a free-standing (101) film of 8 cation layers cut from polar orthorhombic (Pca21) HfO2 (polar axis c, with 3 HCl taken up on each face per 36 Å² cell, faces named by its polarization as cut) was studied in r2SCAN+rVV10 (remark: not checked against measurements; the film left that phase as it relaxed, and what it became depends on the search), where its excess stress per surface in the direction of the 5.01 Å cell edge (positive values tensile) equals -2.23 N/m, its excess stress per surface transverse to the 5.01 Å cell edge (positive values tensile) equals 4.03 N/m and its magnitude of the excess stress σxy per face (x along the 5.01 Å cell edge) equals 0.08 N/m.